Computed values

amorphous In-Zn oxide (In:Zn = 2:1), O vacancy holding one H (charge 0; as H on metal; the missing O was bonded to 3 In; nearest metals In at 2.1 Å, In at 2.2 Å, In at 2.8 Å, In at 2.9 Å and In at 3.5 Å) by r2SCAN meta-GGA (remark: not checked against measurements; a learned potential made the glass; the structure isn't a minimum in HSE06; this form is never the stable one in HSE06) => overall ESR hyperfine broadening from In, Ga and H nuclei (standard deviation σ) 254.7 mT, standard deviation σ of the entire In, Ga and H hyperfine pattern in ESR after removing the nucleus with the largest contribution 171.6 mT, PR_spin (fraction of cell, ≈170 atoms) 0.055
amorphous In-Ga-Zn-O (In:Ga:Zn = 3:2:1), O atom (bonded to 3 In; 2.94 Å from the defect) at an O vacancy holding two H (charge +2; as one H on metal and a hydroxyl; the missing O was bonded to 2 In and 2 Ga; nearest metals Ga at 1.7 Å, In at 2.3 Å, In at 2.4 Å, Ga at 2.6 Å and In at 3.5 Å) by r2SCAN meta-GGA (remark: such values missed their lab check; a learned potential made the glass) => ¹⁷O quadrupole coupling C_Q (eQV_zz/h) 5.77 MHz, quadrupolar asymmetry parameter η_Q 0.33
the gas-phase protolysis GeH3OH + H2O → GeH2(OH)2 + H2 by ωB97X-D3(BJ) => bond length r(Ge–H) (reactant 1, reacting bond) 1.54 Å, Mayer bond order of the reacting Ge-H bond in the first reactant 0.94, atomic charge of Ge in the first reactant from Hirshfeld population analysis 0.38 e, internuclear distance of the reacting H–O bond in the second reactant 0.96 Å, Mayer bond order of the second reactant's reacting hydrogen–oxygen bond 1.00
interstitial Nb inside the layer in free-standing monolayer 2H-MoS2 by HSE06 hybrid DFT (remark: the same atoms are lower as another defect; the spin is unsure; such sites, shapes and spins missed their lab check) => net spin polarization N_↑ − N_↓ in the +1 charge state 2 μ_B
amorphous In-Ga-Zn oxide (In:Ga:Zn = 5:1:6), Zn atom (bonded to 3 O and 1 H; to 4 O without the defect; 1.98 Å from the defect) at an O vacancy holding two H (charge +2; as one H on metal and a hydroxyl; the missing O was bonded to 4 Zn; nearest metals Zn at 1.9 Å, Zn at 1.9 Å, Zn at 2.0 Å, Zn at 2.0 Å and Ga at 3.6 Å) by r2SCAN meta-GGA (remark: not checked against measurements; a learned potential made the glass; without the cell's charged background, about 0.2 eV higher per unit of positive charge; with the core hole its sign may differ) => initial-state contribution to the Zn 1s binding energy shift from the average over Zn atoms in the defect-free film 1.21 eV, Zn 1s binding energy shift without final-state effects, relative to the same atom in the absence of the defect 0.79 eV
borophosphosilicate glass with three B and two P to 14 Si (modelled as Si28B6P4O75), reaction B-O + HBr → B-Br + H-O of one molecule with one B-O bond, at one 1.38 Å bond picked as typical, with the attacked B bonded to 3 O, and the leaving O to 1 B and 1 P at an angle of 142° to the bond by r²SCAN on r²SCAN+rVV10 geometries (remark: the same calculation in r2SCAN+rVV10 missed its lab check on reaction energies; the glass is a bond-switching model) => reaction energy ΔE referenced to the isolated molecule and the bare glass, negative if favorable 1.17 eV
homogeneous gas reaction in which Al(C2H5)3 and SiCl(CH3)3 swap ligands to yield Al(C2H5)2Cl and Si(CH2CH3)(CH3)3 by ωB97M-V//ωB97X-D3(BJ) (remark: not checked against measurements) => enthalpic barrier at 298 K from infinitely separated reactants along the singlet reaction path 77.8 kJ mol⁻¹
silicon (111) surface terminated with one OH group per outermost atom, band of the O-H stretch of OH bonded to Si (8 modes per cell) at the reacting site before the step O-H* + HfCl4 → O-HfCl3* + HCl, 1.2 nm² surface cell by rev-vdW-DF2 (remark: an idealized termination) => mean harmonic wavenumber weighted by IR intensity 3632 cm^-1
Hf2Si2O5N2 in non-crystalline form, reaction Si-O + H2 → Si-H + H-O of one molecule with one Si-O bond, at one 1.63 Å bond picked for a low product, with the attacked Si bonded to 1 O and 3 N, and the leaving O to 1 Si and 2 Hf at angles of 123° and 126° to the bond by r²SCAN+rVV10 (remark: barely checked against measurements; a learned potential made the glass; probably about 0.2 eV too low, to judge by coupled cluster on molecules; the search is unsure in glasses with a metal; the highest of 2 saddles; a higher saddle may lie on the way) => TS energy (relative to the isolated molecule and bare glass) 3.46 eV, E_a (from the molecule's lowest state next to the bond) 3.69 eV
Σ3 (110) twist grain boundary in fcc Au by r2SCAN meta-GGA => shortest Au-Au contact 2.74 Å
bimolecular gas-phase insertion step SiHCl + WO2Cl2 → WO2(SiHCl2)Cl by PBE0-D3(BJ)//ωB97X-D3(BJ) (remark: the same calculation in ωB97M-V missed its lab check on transition metals' reaction enthalpies) => ΔH_rxn at 298 K -174.2 kJ mol⁻¹
amorphous gallium zinc oxide with an atomic Ga:Zn ratio of 1:5, Zn atom (bonded to 4 O; 3.09 Å from the defect) at interstitial H (charge -1; as H on metal; nearest metals Zn at 1.6 Å, Zn at 1.7 Å, Zn at 2.8 Å, Zn at 3.1 Å and Zn at 3.2 Å) by HSE06 on r²SCAN geometries (remark: such values missed their lab check; a learned potential made the glass; usually not the lowest form at this charge; includes a lasting rearrangement of the glass) => ⁶⁷Zn quadrupole coupling constant (C_Q) 22.6 MHz
CH3CH2OH adsorbed on Ru(0001) precovered with 1.9 (MeCp) per nm², 1.59 nm² cell by RPBE//rev-vdW-DF2 (remark: the same calculation in rev-vdW-DF2 missed its lab check on clean surfaces; the clean surface's cell may differ in width) => change in adsorbate binding energy from the clean surface (positive = weakened, negative = strengthened) 0.23 eV
α-cristobalite SiO2(101) surface with 4.9 single silanol groups per nm², band of the antisymmetric Hf-O stretch of OH bonded to Hf (one mode per cell) at the reacting site before the step Hf-O-H* + Zr(NMe2)4 → Hf-O-Zr(NMe2)3* + HNMe2 (earlier: HfCl4 binds at O-H and loses Cl as HCl, then H2O replaces the grafted group's Cl with OH, releasing HCl (three times)), 1.6 nm² surface cell by rev-vdW-DF2 (remark: such values missed their lab check in r2SCAN+rVV10; less sure, as it couples to atoms that were held) => harmonic normal-mode frequency 534 cm^-1
a-Al2O3 surface at a coverage of 7.2 OH/nm², band of the O-H stretch of hydrogen-bonded OH bonded to three Al (one mode per cell) at the reacting site before the step O-H* + HfCl4 → O-HfCl3* + HCl, 1.1 nm² surface cell by r²SCAN+rVV10 (remark: one small patch, and a learned potential made the glass; other bonds also changed, which the equation doesn't show) => average bond length for the stretching mode 1.053 Å, Cartesian force constant of the bonded pair projected onto the bond axis 17.4 eV/Å², d(H···O) 1.47 Å
amorphous In-Zn oxide (In:Zn = 5:1), O atom (bonded to 3 In; 3.62 Å from the defect) at two interstitial H from a split H2 (charge 0; as one H on metal and a hydroxyl; the metals nearest to either H are In at 1.8 Å, Zn at 2.3 Å, Zn at 2.4 Å, In at 2.8 Å and In at 2.8 Å) by HSE06 on r²SCAN geometries (remark: such values missed their lab check; a learned potential made the glass) => ¹⁷O quadrupole coupling C_Q (eQV_zz/h) -3.66 MHz
wurtzite AlN in P63mc, defect pair of a boron-on-aluminum substitution and a lithium-on-aluminum substitution, charge -1, spin 1/2, about C1 symmetry, nucleus: Al with 4 N at 1.86 to 1.96 Å, 1.96 Å from the atom with the most spin by HSE06 hybrid DFT => aluminum-27 nuclear quadrupole coupling eQV_zz/h 6.95 MHz, electric field gradient asymmetry parameter 0.61, net unpaired spin inside the atomic Voronoi polyhedron 0.001 electrons, net s-electron spin within the atom's projector augmented-wave sphere -0.003 electrons, net p-electron spin within the atom's projector augmented-wave sphere -0.005 electrons, d-projected spin magnetization within the atom's PAW sphere 0.003 electrons
amorphous InGaZnO4 with 6.9 OH per nm², band of the wag of SiH2 bonded to two O (one mode per cell) at the reacting site after the step O-SiH2(NEt2)* + H2O → O-SiH2(OH)* + HNEt2 (earlier: SiH2(NEt2)2 binds at O-H and loses NEt2 as HNEt2), 1.2 nm² cell by r²SCAN+rVV10 (remark: not checked against measurements; one small patch, and a learned potential made the glass; the product may have lower forms) => integrated IR absorption intensity per cell, polarised along the surface normal 0.4 km/mol
tantalum diffusion in bulk face-centered cubic iridium by r2SCAN meta-GGA (remark: this method missed its lab check) => relative energy of substitutional Ta, referenced to the most stable Ta state there 0.00 eV, relative energy of the substitutional Ta–vacancy pair on Ir sites, referenced to the most stable Ta state there 1.54 eV
reaction HfCp(NH)Cl2* + H* → HfCp(NH)Cl* + HCl* on Hf/N-terminated HfN(100) by harmonic transition-state theory on RPBE//rev-vdW-DF2 (remark: the surface itself rearranges; freeing the products takes more than this barrier; only an estimate, as no saddle converged; a reactant or product has no intact minimum) => log10 of the forward rate constant in site⁻¹ s⁻¹ at 200 °C and unit coverages -3.1, log10 of the forward rate constant in site⁻¹ s⁻¹ at 300 °C and unit coverages -0.4, log10 of the forward rate constant in site⁻¹ s⁻¹ at 400 °C and unit coverages 1.6
non-crystalline HfO2 on top of a single WSe2 monolayer, Hf atom (bonded to 6 O at 2.01 to 2.18 Å; 2.2 Å from the defect's centre; 6.0 Å into the amorphous HfO2 from the interface) at an O vacancy (charge +2; 6.4 Å into the amorphous HfO2 from the interface) in a stack by HSE06 ΔSCF on HSE06+D3(BJ) geometries (remark: atoms' shifts narrowly missed their lab check; one small model of the interface; includes a wider rearrangement of the stack; an unsure alignment; atoms move off their sites; the defect has rebonded away from its first site; the frozen core made Hf's shifts 21% too large in test molecules) => ΔBE(Hf 4f) vs. the interior mean of defect-free amorphous HfO2 0.19 eV
reaction cyclo[CCHCHCHCH]* → cyclo[CCCHCHCH]* + H* on Al/Cu-terminated η2-CuAl(001) (axes b < c < a) by harmonic transition-state theory on optB88-vdW//rev-vdW-DF2 (remark: the same calculation in rev-vdW-DF2 missed its lab check on barriers) => base-10 logarithm of the forward reaction rate constant in s⁻¹ at 200 °C -5.4, base-10 logarithm of the forward reaction rate constant in s⁻¹ at 300 °C -2.1, base-10 logarithm of the forward reaction rate constant in s⁻¹ at 400 °C 0.1, base-10 logarithm of the per-site reverse rate constant in s⁻¹ at 300 °C and unit coverages -0.2
amorphous In-Ga-Zn oxide (In:Ga:Zn = 2:1:2), Zn atom (neighbours O at 1.91, 1.97, 2.00 and 2.07 Å; nearest metal Zn at 2.92 Å; 2.37 Å from the defect) at interstitial H (charge +1; as a hydroxyl; nearest metals Zn at 2.4 Å, Zn at 2.4 Å, In at 2.5 Å, In at 2.6 Å and Ga at 2.7 Å) by LAK on r²SCAN geometries (remark: such values missed their lab check; a learned potential made the glass) => ⁶⁷Zn quadrupole coupling constant (C_Q) 24.2 MHz, quadrupolar asymmetry parameter η_Q 0.40
GaAs in F-43m, S on As's site at the Ga core of the Frank partial of vacancy type, Burgers vector 1/3⟨111⟩, line along ⟨110⟩, fault plane (111), lowest core structure found, one defect per 16.0 Å of line by r2SCAN meta-GGA (remark: this method missed its lab check in Si; includes the potential of a charged line, which depends on the cell) => E_b to the dislocation (E_b > 0 attractive), E_F − E_VBM = 0.09 eV 0.45 eV, E_b to the dislocation (E_b > 0 attractive), E_F − E_VBM = 0.85 eV 0.45 eV